{"compound": "ZrFeOs2B2", "space_group": "Cmmm, no. 65", "method": "HSE06", "calculated band gap [eV]": 0.00}
{"compound": "V6Mo2Mn", "space_group": "C2/m, no. 12", "system": "(001) face, film 6.3 angstroms in thickness", "method": "MS1", "remark": "doubtful: it includes the strain energy of another functional's geometry", "surface energy [J/m²]": 3.29}
{"compound": "BaPdSbO6", "space_group": "P312, no. 149", "system": "(11-20) face, film 10.5 angstroms in thickness", "method": "BLYP", "remark": "doubtful: it includes the strain energy of another functional's geometry", "surface energy [J/m²]": 0.82}
{"compound": "Rb3CrH6", "space_group": "Fm-3m, no. 225", "system": "V_Cr⁰ defect, 40-atom host supercell", "method": "PBEsol", "net spin moment of the cell [μB]": 8.001, "largest spin moment on one atom [μB]": 2.110}
{"compound": "Rh7In3", "space_group": "C2/m, no. 12", "method": "vdW-DF-cx", "density of states within about 0.2 eV of the Fermi level [states/eV per atom]": 1.138}
{"compound": "Pb2Ge8SeS3Te6", "space_group": "Cm, no. 8", "method": "r²SCAN", "density [g/cm³]": 5.986, "mean distance to the nearest neighbour [Å]": 2.698, "lattice constant a [Å]": 33.81, "lattice constant b [Å]": 4.114, "lattice constant c [Å]": 7.783, "β of the conventional cell [°]": 97.11}
{"compound": "Nb5Pd4As4", "system": "slab model of the (110) surface, thickness ≈ 7 Å, Ni substituted for the outermost Pd", "method": "optB88-vdW", "density of states within about 0.2 eV of the Fermi level [states/eV per atom]": 0.475}
{"compound": "ordered Cd0.5Zn0.5S", "space_group": "Pmc21, no. 26", "system": "(010) face, film 13.8 angstroms in thickness", "method": "r2SCAN+D3(BJ)", "ionization potential [eV]": 6.08}
{"compound": "BaHfAs2O8", "space_group": "C2/m, no. 12", "method": "mBEEF", "remark": "doubtful: it includes the strain energy of another functional's geometry", "energy of formation [eV per atom]": -2.53}
{"compound": "Ta3Nb3W2C4", "space_group": "P3m1, no. 156", "system": "P_C defect (next to 3 Nb and 3 W), 1/16 substitution", "method": "r2SCAN+SOC", "density of states within about 0.4 eV of the Fermi level [states/eV per atom]": 0.359}
{"compound": "ordered Mg3In0.75Ga0.25", "space_group": "P4/mmm, no. 123", "system": "In_Mg⁰ defect (site 3 of 5), 32-atom supercell, elemental reference states", "method": "PET-MAD-S 1.6 (machine-learned potential)", "defect formation energy [eV]": -0.04}
{"compound": "Ti3Au5", "space_group": "P4/mmm, no. 123", "system": "(110) face, film 7.2 angstroms in thickness", "method": "HSE06", "calculated band gap [eV]": 0.00}